DFT results

With r2SCAN+rVV10, we obtain for ZrF$_4$ (zirconium fluoride) [I4/mmm, #139] a net magnetization of 0.0 μB per atom.

Calculations on Tl$_2$Pb$_7$S$_{10}$ [P$\bar{3}$m1, #164] with r2SCAN meta-GGA yield a ρ of 6.97 g/cm^3, an atomization energy per atom of 3.34 eV per atom and a DOS at E$_F$ of 0.072 per eV per atom.

With r2SCANh, we obtain for Li$_2$CrO$_3$ [P$\bar{1}$, #2] an energy gap at the r²SCANh level of 2.70 eV and a difference between the direct and fundamental band gaps (r2SCANh) of 0.00 eV.

Calculations on CsSrBr2Cl [Cmcm] with an optimally tuned hybrid (PBE-based) yield a tuned fraction of short-range exact exchange of 51.4 % and a quadratic spread of the Wannier function used to tune the functional of 1.98 Å².

With HSEsol, we obtain for CuAlPN$_3$ [C222$_1$, #20] a calculated minimum direct energy gap of 3.20 eV, a ρ of 4.70 g/cm^3 and an energy above the convex hull of competing phases of -10 meV/atom.

With DFT (PBE), we obtain for Na$_2$MnFeH$_6$ [Fm$\bar{3}$m, #225] a net magnetization of 0.5 μB per atom.

With r2SCAN+rVV10, we obtain for Rb$_3$CuCl$_5$ [P$\bar{1}$, #2] a calculated minimum direct energy gap of 0.66 eV.

Calculations on SrMnTeO$_6$ [P312, #149] with r2SCAN+rVV10 yield a net magnetization of 0.0 μB per atom.

Calculations on YTiTaO$_6$ (yttrium titanium tantalum oxide) [P$\bar{3}$1c, #163] with HSE06 hybrid DFT yield a cell volume per atom of 12 Å³ per atom.

Calculations on VCr2B2 [P42/mnm] with r2SCAN meta-GGA yield a ρ of 6.45 g/cm^3, an energy above the convex hull of competing phases of 36 meV/atom, an atomization energy per atom of 5.31 eV per atom and a DOS at E$_F$ of 0.60 per eV per atom.

With r2SCAN+rVV10, we obtain for Tl2TiF6 [P-3m1] a formation energy from the elements of -3.0 eV per atom.

With r2SCAN meta-GGA, we obtain for AgMgAlF$_6$ [Pmc2$_1$, #26] a calculated energy band gap of 3.5 eV.

With r2SCAN+rVV10, we obtain for CsLu$_3$As$_2$Se$_2$ [R$\bar{3}$m, #166] (gap: HSE06, wavelength: 800, thickness: 500) a calculated Kane energy parameter of the lowest vertical band-to-band transition of 2.98 eV.

With r2SCAN meta-GGA, we obtain for TlAuS$_2$ [Imma, #74] a net magnetization of 0.0 μB per atom.

With r2SCAN+U, we obtain for Co$_2$VO$_4$(AsO$_4$) [Amm2, #38] (element: Li) a mean binding energy of lithium in the interstices of 4.14 eV per atom, an average lithium insertion voltage of 4.14 V, a ΔV/V$_0$ on Li insertion of 4.3 %, a number of Li atoms inserted per formula unit of 1 and a decomposition energy after filling with lithium (negative if stable) of 51 meV/atom.

With r2SCAN+rVV10, we obtain for TaNBr [Pmmn] a net magnetization of 0.0 μB per atom.